Calculated properties

When the Ca<sub>11</sub>Al<sub>14</sub>O<sub>32</sub> (31-2) surface (space group C2, no. 5) is calculated with r2SCAN (remark: may be polar), the surface energy per unit area is 1.31 J m-2.

We ran r2SCAN on Zr5RuSb3 (space group P63/mcm) and found that its calculated density is 7.97 g/cc, its decomposition energy ΔE<sub>d</sub> (compound minus competing phases) is 81 meV per atom, its atomization energy per atom is 5.42 eV atom⁻¹ and its DOS at the Fermi level is 0.94 per eV per atom.

We ran PBEsol on ZrRh<sub>2</sub>Bi (space group I4/mmm, no. 139) and found that its cell volume per atom is 17.5 Å3/atom.

We ran r2SCAN+rVV10 on the Li<sub>2</sub>PtSn (111) surface (space group F-43m, no. 216) and found that its surface energy per unit area is 0.97 J m-2.

When VO(SeO<sub>3</sub>)F (space group P2<sub>1</sub>, no. 4) is calculated with r2SCAN+rVV10, the magnetic moment is 0.00 Bohr magnetons per atom.

We ran r2SCAN+U on CuPtO<sub>3</sub> (space group P-1, no. 2) and found that its highest magnetic moment on any atom is 0.64 μB, its magnetization is 0.00 T and its FM stabilisation energy against the most favourable competing order is -21 meV per magnetic atom.

We ran r2SCAN on Cs<sub>2</sub>SnO<sub>3</sub> (cesium stannate) (space group Cmcm, no. 63) and found that its ΔH<sub>f</sub> is -1.75 eV atom⁻¹.

When ordered Ga<sub>0.5</sub>Al<sub>1.5</sub>O<sub>3</sub> (space group R-3, no. 148) is calculated with HSE06, the cell volume per atom is 8.8 Å3/atom.

When Ni<sub>5</sub>Zn<sub>3</sub>Ga<sub>2</sub> (space group C2/m, no. 12) (slab: large) is calculated with r2SCAN, the adsorption energy E<sub>ads</sub> of H at the r2SCAN level is -0.62 eV, the adsorption energy of CH<sub>3</sub> calculated with the r²SCAN functional is 0.71 eV and the difference in adsorption energy (H minus CH<sub>3</sub>) at the r2SCAN level is -1.32 eV.

When Hf9Ta7N24 (space group P-1) is calculated with r2SCAN, the modulus of rigidity is 123 GPa and the Young's modulus of elasticity is 317 GPa.

We ran HSE06 on ordered Mg<sub>0.5</sub>Hg<sub>0.5</sub>In<sub>2</sub>Se<sub>4</sub> (space group R3m, no. 160) and found that its calculated electronic band gap is 0.55 eV.

When interstitial H in LuNi3Rh3As4 (space group P-6m2) is calculated with r2SCAN, the binding energy E<sub>b</sub> of one inserted H atom is -0.92 eV, the volume occupied by a single inserted H atom is 5.0 Å³ and the change in total cell magnetisation on addition of one hydrogen atom is 0.00 μB.

When Sc<sub>6</sub>HfSe<sub>8</sub> (space group P4<sub>3</sub>32, no. 212) is calculated with r2SCAN, the calculated density is 5.64 g/cc, the decomposition energy ΔE<sub>d</sub> (compound minus competing phases) is 57 meV per atom, the atomization energy per atom is 5.18 eV atom⁻¹ and the DOS at the Fermi level is 0.24 per eV per atom.

We ran r2SCAN on the (102) surface of Ti2OsIr2Ge2 (space group I-42d) and found that its electron work function is 4.37 eV.

When Sr<sub>3</sub>Y<sub>8</sub>AgF<sub>32</sub> (space group Cm, no. 8) is calculated with r2SCAN0 (remark: the magnetic order is undecided), the highest magnetic moment on any atom is 0.66 μB and the magnetization is 0.02 T.

When ordered InSb<sub>0.25</sub>As<sub>0.75</sub> (space group P-43m, no. 215) is calculated with r2SCAN+rVV10, the cell volume per atom is 29.7 Å3/atom.

We ran r2SCAN+rVV10 on RbDyTe<sub>2</sub> (space group R-3m, no. 166) (remark: 4f moments left out) and found that its magnetic moment is 0.00 Bohr magnetons per atom.

When YSi (space group I41/amd) is calculated with r2SCAN+rVV10 (remark: the magnetic order is undecided), the magnetic moment is 0.12 Bohr magnetons per atom.

When BaPbF6 (space group R-3m) is calculated with HSE06, the calculated minimum direct band gap is 5.32 eV.

When Ca<sub>3</sub>SbTe (space group P3m1, no. 156) is calculated with r2SCAN+rVV10, the cell volume per atom is 33.2 Å3/atom.

We ran r2SCAN+rVV10 on the CsCl-type LuPd (111) surface (space group Pm-3m, no. 221) and found that its surface energy per unit area is 1.61 J m-2.

We ran r2SCAN+U on Mo<sub>2</sub>O<sub>3</sub> (molybdenum(III) oxide) (space group Ia-3, no. 206) and found that its incompressibility is 186 GPa.

We ran r2SCAN on the (001) surface of SmNi2Si2 (space group No. 139) (spin-restricted) and found that its surface energy per unit area is 1.78 J m-2.

When CsGaGe4Se10 (space group I-4) is calculated with r2SCAN+rVV10, the modulus of rigidity is 6 GPa and the Young's modulus of elasticity is 16 GPa.

We ran r2SCAN+rVV10 on LiAuF6 (space group R-3) and found that its modulus of rigidity is 22 GPa and its Young's modulus of elasticity is 54 GPa.

When the Ca<sub>4</sub>PrTb<sub>3</sub>Al<sub>4</sub>Te<sub>16</sub> (11-1) surface (space group P1, no. 1) is calculated with r2SCAN+rVV10, the surface energy per unit area is 0.55 J m-2.

When Pd<sub>15</sub>Te<sub>4</sub> (space group P2<sub>1</sub>3, no. 198) is calculated with r2SCAN, the calculated density is 11.09 g/cc, the decomposition energy ΔE<sub>d</sub> (compound minus competing phases) is 37 meV per atom, the atomization energy per atom is 3.92 eV atom⁻¹ and the DOS at the Fermi level is 0.53 per eV per atom.

When Mo<sub>26</sub>Sb (space group R-3m, no. 166) is calculated with r2SCAN, the ΔH<sub>f</sub> is 0.15 eV atom⁻¹.

When LiPaO<sub>3</sub> (space group R-3c, no. 167) is calculated with HSE06, the calculated electronic band gap is 5.17 eV.

We ran r2SCAN on the mullite-type Bi<sub>2</sub>Al<sub>4</sub>O<sub>9</sub> (001) surface and found that its surface energy per unit area is 0.89 J m-2.

When FeNi<sub>3</sub> (space group Pmmn, no. 59) is calculated with r2SCAN, the average surface energy γ<sub>avg</sub> of the Wulff particle is 2.38 J m-2, the equilibrium morphology flatness is 1.01, the elongation of the Wulff shape is 1.03, the degree of sphericity of the equilibrium crystal habit is 0.95 and the formation energy at a particle size of 5 nm is 0.111 eV atom⁻¹.

We ran HSE06 on ordered Mg<sub>0.75</sub>Cd<sub>0.25</sub>BeH<sub>4</sub> (space group P-4, no. 81) and found that its calculated electronic band gap is 5.03 eV.